Simulation summary

HSE06 hybrid DFT run on 4H-carborundum, Mg–Al complex (Mg_Si–Al_Si) (remark: at or just beyond a band edge in HSE06) finished: (0/1+) donor level above the valence band = -0.09 eV, donor ionization energy (0/1+) = 3.23 eV
r2SCAN+rVV10 run on MgCaBaAsP [Cmc2_1], small hole polaron (remark: no self-trapped carrier was found) finished: trapping energy = 0.00 eV
r2SCAN with HSE06 band edges run on 15R-zinc monosulfide, substitutional N on the S site (N_S), 3a (0, 0, 0.32), allowed μ_i giving the lowest defect ΔH_f (remark: further charges may be stable) finished: E_form (E_F at midgap) = 1.46 eV
r2SCAN+rVV10 run on UHSeBr [R3m] finished: theoretical single-layer band gap = 0.16 eV